Simulation summary

Ni8Ge3Si5 in Pm by DFT (PBEsol) => unit-cell edge length a 5.222 angstrom, lattice constant b 3.356 angstrom, lattice parameter c 11.22 angstrom, D_calc 6.989 g/cm³, average nearest-neighbor distance 2.285 angstrom, angle between the a and c axes of the conventional cell 90.07 deg
ordered Sn0.25Ge0.625Si0.125 in P3m1 by DFT (PBEsol) => ΔHf 0.08 eV atom⁻¹